DFT results

intermediate in the aqueous cleavage of the Ge-H bond of GeH(GeH3)F-H (a cluster model of germanium) by F⁻, 3 further explicit waters, etchant at 1 mol/L, associative path; at this point: adduct by ωB97M-V/SMD//B3LYP-D4 → Wiberg bond index (WBI) for the Ge-H bond to the departing group 0.94, charge of the central Ge in Knizia's intrinsic atomic orbital scheme 0.75 e, IAO partial charge of the leaving hydrogen atom -0.11 e
second transition state in the aqueous oxidation of the Ge-H bond of Ge(SiH3)2F-H (a cluster model of SiGe) by H2O2, 3 further explicit waters, etchant at 1 mol/L, multistep oxidation; at this point: Ge-O forms, H-O forms, Ge-H breaks and O-O breaks by ωB97M-V/SMD//B3LYP-D4 (remark: probably too high, as this functional overestimates saddles with a long O-O bond) → Wiberg bond index (WBI) for the Ge-H bond to the departing group 0.66, charge of the central Ge in Knizia's intrinsic atomic orbital scheme 0.64 e, IAO partial charge of the leaving hydrogen atom -0.03 e
the intermediate in the aqueous oxidation of the Ge-H bond of Ge(SiH3)F2-H (a cluster model of SiGe) by H2O2, 3 further explicit waters, etchant at 1 mol/L, multistep oxidation; at this point: adduct by ωB97M-V/SMD//B3LYP-D4 → Wiberg bond index (WBI) for the Ge-H bond to the departing group 0.91, charge of the central Ge in Knizia's intrinsic atomic orbital scheme 1.06 e, IAO partial charge of the leaving hydrogen atom -0.10 e, Wiberg bond order of the new Ge–O bond 0.60
first intermediate in the aqueous cleavage of the Ge-H bond of GeH(GeH3)(OH)-H (a cluster model of germanium) by F⁻, 3 further explicit waters, etchant at 1 mol/L, associative path; at this point: adduct by ωB97M-V/SMD//B3LYP-D4 → Wiberg bond index (WBI) for the Ge-H bond to the departing group 0.92, charge of the central Ge in Knizia's intrinsic atomic orbital scheme 0.73 e, IAO partial charge of the leaving hydrogen atom -0.14 e, Wiberg bond order of the new Ge–F bond 0.31
Ge(SiH3)3-H with aqueous solvation, bond at the dash intact, prior to any attack by ωB97M-V/SMD//B3LYP-D4 → Wiberg bond index (WBI) for the Ge-H bond to the departing group 0.97, charge of the central Ge in Knizia's intrinsic atomic orbital scheme -0.13 e, IAO partial charge of the leaving hydrogen atom -0.05 e, energy of the highest occupied molecular orbital -9.609 eV, lowest unoccupied molecular orbital (LUMO) energy (state may be diffuse) 1.008 eV
first transition state in the aqueous oxidation of the Ge-H bond of Ge(OH)3-H by HO2⁻, 3 further explicit waters, etchant at 1 mol/L, multistep oxidation; at this point: Ge-O forms by ωB97M-V/SMD//B3LYP-D4 → Wiberg bond index (WBI) for the Ge-H bond to the departing group 0.86, charge of the central Ge in Knizia's intrinsic atomic orbital scheme 1.48 e, IAO partial charge of the leaving hydrogen atom -0.12 e, bond order (Wiberg) of the nascent Ge–O bond 0.08
the transition state in the aqueous cleavage of the Ge-H bond of Ge(GeH3)2(SiH3)-H (a cluster model of SiGe) by HF, 3 further explicit waters, etchant at 1 mol/L, direct path with no adduct; at this point: Ge-F forms, Ge-H breaks and H transfer by ωB97M-V/SMD//B3LYP-D4 → Wiberg bond index (WBI) for the Ge-H bond to the departing group 0.46, charge of the central Ge in Knizia's intrinsic atomic orbital scheme 0.23 e, IAO partial charge of the leaving hydrogen atom -0.22 e, bond order (Wiberg) of the nascent Ge–F bond 0.25
intermediate in the aqueous cleavage of the Ge-H bond of GeH(SiH3)F-H (a cluster model of SiGe) by HF, 3 further explicit waters, etchant at 1 mol/L, associative path; at this point: adduct by ωB97M-V/SMD//B3LYP-D4 → Wiberg bond index (WBI) for the Ge-H bond to the departing group 0.94, charge of the central Ge in Knizia's intrinsic atomic orbital scheme 0.72 e, IAO partial charge of the leaving hydrogen atom -0.11 e
transition state in the aqueous cleavage of the Ge-H bond of GeH(GeH3)2-H (a cluster model of germanium) by HF, 4 further explicit waters, etchant at 1 mol/L, direct path with no adduct; at this point: Ge-F forms, Ge-H breaks and 5 H transfers by ωB97M-V/SMD//B3LYP-D4 → Wiberg bond index (WBI) for the Ge-H bond to the departing group 0.45, charge of the central Ge in Knizia's intrinsic atomic orbital scheme 0.40 e, IAO partial charge of the leaving hydrogen atom -0.23 e, bond order (Wiberg) of the nascent Ge–F bond 0.29
transition state in the aqueous cleavage of the Ge-H bond of Ge(SiH3)3-H (a cluster model of SiGe) by HF, 3 further explicit waters, etchant at 1 mol/L, direct path with no adduct; at this point: Ge-F forms, Ge-H breaks and H transfer by ωB97M-V/SMD//B3LYP-D4 → Wiberg bond index (WBI) for the Ge-H bond to the departing group 0.45, charge of the central Ge in Knizia's intrinsic atomic orbital scheme 0.15 e, IAO partial charge of the leaving hydrogen atom -0.21 e, bond order (Wiberg) of the nascent Ge–F bond 0.25
second transition state in the aqueous cleavage of the Ge-H bond of Ge(SiH3)2F-H (a cluster model of SiGe) by water, 3 further explicit waters, in pure water, associative path; at this point: Ge-H breaks and 4 H transfers by ωB97M-V/SMD//B3LYP-D4 → Wiberg bond index (WBI) for the Ge-H bond to the departing group 0.43, charge of the central Ge in Knizia's intrinsic atomic orbital scheme 0.74 e, IAO partial charge of the leaving hydrogen atom -0.28 e
transition state in the aqueous oxidation of the Ge-H bond of Ge(SiH3)3-H (a cluster model of SiGe) by HO2⁻, 3 further explicit waters, etchant at 1 mol/L, one-step oxidation; at this point: Ge-O forms, H-O forms, Ge-H breaks and O-O breaks by ωB97M-V/SMD//B3LYP-D4 (remark: probably too high, as this functional overestimates saddles with a long O-O bond) → Wiberg bond index (WBI) for the Ge-H bond to the departing group 0.60, charge of the central Ge in Knizia's intrinsic atomic orbital scheme -0.13 e, IAO partial charge of the leaving hydrogen atom 0.11 e, bond order (Wiberg) of the nascent Ge–O bond 0.18